Simulation summary

At the r2SCAN level, HfZr2C2 [Immm] shows an E_form of -0.88 eV atom⁻¹.
At the TASK level, tetragonal Mn2IrCo2PdGa2 [P-4m2] (under 2 GPa) shows a net magnetic moment μ of 1.25 μB/atom.
According to MACE-MPA-0 (machine-learned potential), tetragonal YSi3 (yttrium silicide) [I4/mmm] has a B0 of 95 GPa.
According to PBEsol, tetragonal Cs2SnCl2At2 [I4/mmm] has a volume of 42.2 Å3/atom.
According to LDA, CaMn2N3 [Cmcm] (remark: doubtful: it includes the strain energy of another functional's geometry) has an E_form of -0.91 eV atom⁻¹.
At the r2SCAN level, monoclinic La4SnTe4 (lanthanum tin telluride) [C2/m] shows a ⟨d⟩ from the La site to its 6 NNs of 3.263 Å.
According to PET-OMat-S (machine-learned potential), trigonal intermetallic Ni2AuIn2 [P3m1] has a volume of 17.4 Å3/atom.
According to HSE06+D3(BJ), monoclinic VMo3S7Se [Cm] (uniaxial strain ε = -2% along [001]) has a volume of 16.4 Å3/atom.